First-principles data

Formula  Space group  Functional  Result
SrPtGeSi  No. 63  r2SCAN  elastic constant (C11) 143 GPa; elastic constant (C12) 53.9 GPa; elastic constant (C13) 52.2 GPa; elastic constant (C22) 154 GPa; elastic constant (C23) 80.8 GPa; elastic constant (C33) 145 GPa
FeIr3  No. 44  r2SCAN  elastic constant (C44) 137 GPa; elastic constant (C55) 169 GPa; elastic constant (C66) 115 GPa